## AlCl3/NiAl(110) with mixed Al/Ni termination
rev-vdW-DF2 results
remark: this method missed its lab check on binding energies
harmonic free energy of adsorption at 10 Pa (200 °C): -0.45 eV
harmonic free energy of adsorption at 10 Pa (300 °C): -0.20 eV
harmonic free energy of adsorption at 10 Pa (400 °C): 0.04 eV

## cyclo[C(CH<sub>2</sub>CH<sub>3</sub>)CH<sub>2</sub>CH<sub>2</sub>CHCHCH](ads) on Ru(10-15)
r²SCAN+rVV10//rev-vdW-DF2 results
remark: the same calculation in rev-vdW-DF2 missed its lab check on binding energies
harmonic free energy of adsorption at 10 Pa (200 °C): -2.24 eV
harmonic free energy of adsorption at 10 Pa (300 °C): -1.95 eV
harmonic free energy of adsorption at 10 Pa (400 °C): -1.66 eV

## SiHBr3 adsorbed on Mo(110)
optB88-vdW//rev-vdW-DF2 results
remark: the same calculation in rev-vdW-DF2 missed its lab check on binding energies; some starts fell apart, so it may be short-lived
harmonic free energy of adsorption at 10 Pa (200 °C): 0.20 eV
harmonic free energy of adsorption at 10 Pa (300 °C): 0.45 eV
harmonic free energy of adsorption at 10 Pa (400 °C): 0.70 eV

## CH<sub>2</sub>CCH<sub>2</sub> on the Al/Ir-terminated (110) surface of IrAl
optB88-vdW//rev-vdW-DF2 results
remark: the same calculation in rev-vdW-DF2 missed its lab check on binding energies
harmonic free energy of adsorption at 10 Pa (200 °C): -0.36 eV
harmonic free energy of adsorption at 10 Pa (300 °C): -0.09 eV
harmonic free energy of adsorption at 10 Pa (400 °C): 0.18 eV

## CpH adsorbed on Si-terminated tetragonal MoSi2(112)
r²SCAN+rVV10//rev-vdW-DF2 results
remark: the same calculation in rev-vdW-DF2 missed its lab check on binding energies
harmonic free energy of adsorption at 10 Pa (200 °C): -0.55 eV
harmonic free energy of adsorption at 10 Pa (300 °C): -0.26 eV
harmonic free energy of adsorption at 10 Pa (400 °C): 0.02 eV

## Al(N(CH<sub>3</sub>)<sub>2</sub>)2Cp adsorbed on the Al/Co-terminated CoAl(110) surface
rev-vdW-DF2 results
remark: this method missed its lab check on binding energies; the program warned about an electronic state
harmonic free energy of adsorption at 10 Pa (200 °C): -1.76 eV
harmonic free energy of adsorption at 10 Pa (300 °C): -1.41 eV
harmonic free energy of adsorption at 10 Pa (400 °C): -1.06 eV

## iPr-dad adsorbed on Ni-terminated δ-Ni2Si(100) (axes b < a < c), iPr-dad: 1,4-diisopropyl-1,4-diazabutadiene
r²SCAN+rVV10//rev-vdW-DF2 results
remark: the same calculation in rev-vdW-DF2 missed its lab check on binding energies
harmonic free energy of adsorption at 10 Pa (200 °C): -1.55 eV
harmonic free energy of adsorption at 10 Pa (300 °C): -1.22 eV
harmonic free energy of adsorption at 10 Pa (400 °C): -0.90 eV

## Al(CH<sub>3</sub>CH(CH<sub>3</sub>)O)Cl<sub>2</sub> adsorbed on Al-terminated Al<sub>3</sub>Ti(110)
RPBE//rev-vdW-DF2 results
remark: the same calculation in rev-vdW-DF2 missed its lab check on binding energies
harmonic free energy of adsorption at 10 Pa (200 °C): -0.05 eV
harmonic free energy of adsorption at 10 Pa (300 °C): 0.24 eV
harmonic free energy of adsorption at 10 Pa (400 °C): 0.52 eV

## O2 adsorbed on Si-terminated MnP-type RhSi(011) (axes b < a < c)
r²SCAN+rVV10//rev-vdW-DF2 results
remark: the same calculation in rev-vdW-DF2 missed its lab check on binding energies
harmonic free energy of adsorption at 10 Pa (200 °C): -0.88 eV
harmonic free energy of adsorption at 10 Pa (300 °C): -0.64 eV
harmonic free energy of adsorption at 10 Pa (400 °C): -0.40 eV

## Al(MeCp) adsorbed on Al/Sc-terminated Al3Sc(111)
RPBE//rev-vdW-DF2 results
remark: the same calculation in rev-vdW-DF2 missed its lab check on binding energies
harmonic free energy of adsorption at 10 Pa (200 °C): 0.05 eV
harmonic free energy of adsorption at 10 Pa (300 °C): 0.31 eV
harmonic free energy of adsorption at 10 Pa (400 °C): 0.56 eV

## SiBrCl3 adsorbed on Si-terminated NbSi2(10-12)
rev-vdW-DF2 results
remark: this method missed its lab check on binding energies
harmonic free energy of adsorption at 10 Pa (200 °C): 0.82 eV
harmonic free energy of adsorption at 10 Pa (300 °C): 1.07 eV
harmonic free energy of adsorption at 10 Pa (400 °C): 1.32 eV

## adsorbed Ti(C<sub>6</sub>H<sub>6</sub>)<sub>2</sub> on the silicon-terminated (210) surface of TiSi (indexed with b < c < a)
rev-vdW-DF2 results
remark: this method missed its lab check on binding energies
harmonic free energy of adsorption at 10 Pa (200 °C): 0.25 eV
harmonic free energy of adsorption at 10 Pa (300 °C): 0.50 eV
harmonic free energy of adsorption at 10 Pa (400 °C): 0.75 eV

## CH<sub>3</sub>CH<sub>2</sub>OH/Co(0001)
r²SCAN+rVV10//rev-vdW-DF2 results
remark: the same calculation in rev-vdW-DF2 missed its lab check on binding energies
harmonic free energy of adsorption at 10 Pa (200 °C): 0.41 eV
harmonic free energy of adsorption at 10 Pa (300 °C): 0.65 eV
harmonic free energy of adsorption at 10 Pa (400 °C): 0.89 eV

## CH<sub>3</sub>CCH/β-Mo<sub>2</sub>N(001) (mixed Mo/N termination)
r²SCAN+rVV10//rev-vdW-DF2 results
remark: the same calculation in rev-vdW-DF2 missed its lab check on binding energies
harmonic free energy of adsorption at 10 Pa (200 °C): -1.70 eV
harmonic free energy of adsorption at 10 Pa (300 °C): -1.42 eV
harmonic free energy of adsorption at 10 Pa (400 °C): -1.15 eV

## dmbd adsorbed on Al-terminated RuAl(100), dmbd: 2,3-dimethylbutadiene
RPBE//rev-vdW-DF2 results
remark: the same calculation in rev-vdW-DF2 missed its lab check on binding energies
harmonic free energy of adsorption at 10 Pa (200 °C): 0.45 eV
harmonic free energy of adsorption at 10 Pa (300 °C): 0.74 eV
harmonic free energy of adsorption at 10 Pa (400 °C): 1.02 eV

## WI4 adsorbed on Si-terminated tetragonal WSi2(112)
rev-vdW-DF2 results
remark: this method missed its lab check on binding energies; the surface itself rearranges; some starts fell apart, so it may be short-lived
harmonic free energy of adsorption at 10 Pa (200 °C): -2.39 eV
harmonic free energy of adsorption at 10 Pa (300 °C): -2.10 eV
harmonic free energy of adsorption at 10 Pa (400 °C): -1.81 eV

## H2O adsorbed on Al/Rh-terminated RhAl(110)
optB88-vdW//rev-vdW-DF2 results
remark: the same calculation in rev-vdW-DF2 missed its lab check on binding energies
harmonic free energy of adsorption at 10 Pa (200 °C): 0.53 eV
harmonic free energy of adsorption at 10 Pa (300 °C): 0.74 eV
harmonic free energy of adsorption at 10 Pa (400 °C): 0.95 eV

## adsorbed HN(CH<sub>3</sub>)<sub>2</sub> on the Al-terminated γ-TiAl(110) surface
optB88-vdW//rev-vdW-DF2 results
remark: the same calculation in rev-vdW-DF2 missed its lab check on binding energies
harmonic free energy of adsorption at 10 Pa (200 °C): 0.10 eV
harmonic free energy of adsorption at 10 Pa (300 °C): 0.35 eV
harmonic free energy of adsorption at 10 Pa (400 °C): 0.60 eV

## CH<sub>3</sub>Br/C54-TiSi<sub>2</sub>(111) (Si-terminated)
rev-vdW-DF2 results
remark: this method missed its lab check on binding energies
harmonic free energy of adsorption at 10 Pa (200 °C): 0.70 eV
harmonic free energy of adsorption at 10 Pa (300 °C): 0.92 eV
harmonic free energy of adsorption at 10 Pa (400 °C): 1.13 eV

## RhCl(PF3)2 adsorbed on Rh(211)
rev-vdW-DF2 results
remark: this method missed its lab check on binding energies; a bond is so stretched that an adsorbate may be little more than its pieces; some starts fell apart, so it may be short-lived
harmonic free energy of adsorption at 10 Pa (200 °C): -2.86 eV
harmonic free energy of adsorption at 10 Pa (300 °C): -2.59 eV
harmonic free energy of adsorption at 10 Pa (400 °C): -2.31 eV

## CH<sub>3</sub>CH<sub>2</sub>NHCH<sub>3</sub>/Ni(111)
optB88-vdW//rev-vdW-DF2 results
remark: the same calculation in rev-vdW-DF2 missed its lab check on binding energies
harmonic free energy of adsorption at 10 Pa (200 °C): 0.04 eV
harmonic free energy of adsorption at 10 Pa (300 °C): 0.31 eV
harmonic free energy of adsorption at 10 Pa (400 °C): 0.57 eV

## CF<sub>4</sub>/Ir(111)
r²SCAN+rVV10//rev-vdW-DF2 results
remark: the same calculation in rev-vdW-DF2 missed its lab check on binding energies
harmonic free energy of adsorption at 10 Pa (200 °C): 0.79 eV
harmonic free energy of adsorption at 10 Pa (300 °C): 1.00 eV
harmonic free energy of adsorption at 10 Pa (400 °C): 1.20 eV

## CH<sub>3</sub>CH<sub>2</sub>CH<sub>3</sub>(ads) on nitrogen-terminated ε-TaN(10-11)
rev-vdW-DF2 results
remark: this method missed its lab check on binding energies
harmonic free energy of adsorption at 10 Pa (200 °C): 0.47 eV
harmonic free energy of adsorption at 10 Pa (300 °C): 0.70 eV
harmonic free energy of adsorption at 10 Pa (400 °C): 0.93 eV

## ScCp2Cl adsorbed on Sc/Si-terminated ScSi(010) (axes c < a < b)
rev-vdW-DF2 results
remark: this method missed its lab check on binding energies
harmonic free energy of adsorption at 10 Pa (200 °C): -1.06 eV
harmonic free energy of adsorption at 10 Pa (300 °C): -0.76 eV
harmonic free energy of adsorption at 10 Pa (400 °C): -0.48 eV

## AlCl3 on the Al-terminated (110) surface of Al3Ta
r²SCAN+rVV10//rev-vdW-DF2 results
remark: the same calculation in rev-vdW-DF2 missed its lab check on binding energies
harmonic free energy of adsorption at 10 Pa (200 °C): -1.17 eV
harmonic free energy of adsorption at 10 Pa (300 °C): -0.92 eV
harmonic free energy of adsorption at 10 Pa (400 °C): -0.67 eV

## HF(ads) on the mixed Ni–Si termination of NiSi(010) (unit cell edges b < a < c)
rev-vdW-DF2 results
remark: this method missed its lab check on binding energies
harmonic free energy of adsorption at 10 Pa (200 °C): 0.71 eV
harmonic free energy of adsorption at 10 Pa (300 °C): 0.90 eV
harmonic free energy of adsorption at 10 Pa (400 °C): 1.08 eV

## SiH3Cl adsorbed on Si-terminated NiSi2(111)
r²SCAN+rVV10//rev-vdW-DF2 results
remark: the same calculation in rev-vdW-DF2 missed its lab check on binding energies
harmonic free energy of adsorption at 10 Pa (200 °C): 0.78 eV
harmonic free energy of adsorption at 10 Pa (300 °C): 0.99 eV
harmonic free energy of adsorption at 10 Pa (400 °C): 1.20 eV

## Zn(C<sub>2</sub>H<sub>5</sub>)(acac)/Cu(111), acac: acetylacetonate
rev-vdW-DF2 results
remark: this method missed its lab check on binding energies
harmonic free energy of adsorption at 10 Pa (200 °C): 0.18 eV
harmonic free energy of adsorption at 10 Pa (300 °C): 0.46 eV
harmonic free energy of adsorption at 10 Pa (400 °C): 0.73 eV

## SiH<sub>2</sub>I<sub>2</sub> on the Co/Si-terminated (110) surface of CoSi<sub>2</sub>
optB88-vdW//rev-vdW-DF2 results
remark: the same calculation in rev-vdW-DF2 missed its lab check on binding energies
harmonic free energy of adsorption at 10 Pa (200 °C): 0.29 eV
harmonic free energy of adsorption at 10 Pa (300 °C): 0.55 eV
harmonic free energy of adsorption at 10 Pa (400 °C): 0.80 eV

## SiH3Cl adsorbed on Si-terminated Mo3Si(110)
RPBE//rev-vdW-DF2 results
remark: the same calculation in rev-vdW-DF2 missed its lab check on binding energies
harmonic free energy of adsorption at 10 Pa (200 °C): 0.36 eV
harmonic free energy of adsorption at 10 Pa (300 °C): 0.61 eV
harmonic free energy of adsorption at 10 Pa (400 °C): 0.87 eV

## cyclo[CH<sub>2</sub>CH<sub>2</sub>CH<sub>2</sub>CH<sub>2</sub>CH<sub>2</sub>CH<sub>2</sub>](ads) on W(110)
rev-vdW-DF2 results
remark: this method missed its lab check on binding energies
harmonic free energy of adsorption at 10 Pa (200 °C): 0.43 eV
harmonic free energy of adsorption at 10 Pa (300 °C): 0.65 eV
harmonic free energy of adsorption at 10 Pa (400 °C): 0.88 eV

## SiCl3I adsorbed on Si-terminated IrSi(011) (axes b < a < c)
rev-vdW-DF2 results
remark: this method missed its lab check on binding energies
harmonic free energy of adsorption at 10 Pa (200 °C): 0.64 eV
harmonic free energy of adsorption at 10 Pa (300 °C): 0.89 eV
harmonic free energy of adsorption at 10 Pa (400 °C): 1.14 eV